Task: estimate the HSE06-D3(BJ)//r²SCAN+rVV10 result for the etch step (*N)2SiF2 + HF(g) → (*N)SiF3 + *NH (HF breaking the Si-N back bond; once the site has reacted with 1 HF; the site also has a dative bond to *NH2) on β-Si3N4(0001) surface with 6.0 F atoms and 6.0 NH groups per nm² (1.50 nm² cell) (remark: one edge is a state of the slab's back; other bonds change too).
Answer: calculated Eg of the thin slab with adsorbed products, surface states included 5.00 eV

Task: estimate the r²SCAN+rVV10 result for the etch step (*O)2Si(CH3)2 + HF(g) + NH3(g) → (*O)2SiF(CH3) + CH4(g) + NH3(g) (HF replacing CH3, with NH3 as the proton's relay) on amorphous SiO2 with 4.1 Si-CH3 per nm² (at the Si that starts bonded to O at 1.64, O at 1.65, C at 1.84 and C at 1.85 Å, whose 1.84 Å bond breaks, 1.45 nm² cell) (remark: one patch of a glass that a learned potential made; one site of one small amorphous model).
Answer: calculated gap between the highest occupied and lowest unoccupied levels of the thin slab before reaction, including surface states 6.14 eV

Task: estimate the HSE06-D3(BJ)//r²SCAN+rVV10 result for the etch step (*Si)2(*SiH)SiF + HF(g) + H2O(g) → (*Si)(*SiH)SiF2 + *SiH + H2O(g) (HF breaking the Si-Si back bond, with H2O as the proton's relay; biaxially strained by +2%) on Si(100)-2×1 with the dangling bond of every dimer atom saturated by one H (1.23 nm² cell) (remark: its k-points omit Γ, so the gap may be too wide).
Answer: calculated gap between the highest occupied and lowest unoccupied levels of the thin slab before reaction, including surface states 2.05 eV, energy of the highest occupied state of the initial slab, referenced to vacuum -5.87 eV, E_LUMO (slab, before reaction, vs. vacuum) -3.83 eV, calculated Eg (thin slab with surface states, after the step, any gaseous product desorbed) 2.17 eV, highest occupied energy level of the slab relative to vacuum after the reaction step and removal of any gaseous product -6.02 eV and position of the slab's lowest empty electronic level after the step and loss of any gaseous product (vacuum level set to zero) -3.85 eV